First-principles data

compound; system; functional; remark; result
W substituting for Ru at the Σ7 (321)[-111] symmetric tilt grain boundary in CsCl-type RuAl; most stable site, one solute atom per 1.00 nm²; DFT-r2SCAN; -; "closest W-Ru separation at the solute atom 2.47 Å; closest W-Al separation at the solute atom 2.65 Å; Bader partial charge of the W impurity atom -0.06 e; Voronoi volume of the W solute 14.3 Å^3"
W_Ru substitutional defect at the coincidence-site interface of RuAl(110) and Ta-terminated WC-structured TaN(0001); most stable site, one solute atom per 1.51 nm², matched at 6:10 surface cells, rotated by 24.7°, TaN strained by 1.6% and -0.5%; DFT-r2SCAN; an idealized interface, with no sites tried inside the TaN; "closest W-Ru separation at the solute atom 2.66 Å; closest W-Al separation at the solute atom 2.66 Å; closest W-Ta separation at the solute atom 2.68 Å; Bader partial charge of the W impurity atom -0.81 e; Voronoi volume of the W solute 15.3 Å^3"